DFT results

When tetragonal Ni9Pt (P4/mmm) is calculated with DFT (r2SCAN), the ρ_calc is 10.79 g/cm^3, the decomposition energy (negative if stable) is 49 meV/atom, the cohesion energy is 4.74 eV per atom and the DOS at the Fermi level is 1.25 per eV per atom.
When orthorhombic perovskite barium cerate (Pnma) is calculated with DFT (r2SCAN), the ρ_calc is 6.30 g/cm^3, the decomposition energy (negative if stable) is -39 meV/atom and the cohesion energy is 6.33 eV per atom. When BaCeO3 (Pnma) is measured, the density is 6.355 g/cm³ (perovskite type, X-ray cell volume).
When rhombohedral La2OS2 (R-3m) is calculated with r²SCAN+rVV10, the ρ_calc is 4.86 g/cm^3, the decomposition energy (negative if stable) is 131 meV/atom and the cohesion energy is 6.37 eV per atom.
We ran DFT (r2SCAN) on Co2AlB2 (Cmmm) and found that its ρ_calc is 6.25 g/cm^3, its decomposition energy (negative if stable) is 69 meV/atom, its cohesion energy is 5.35 eV per atom and its DOS at the Fermi level is 0.36 per eV per atom.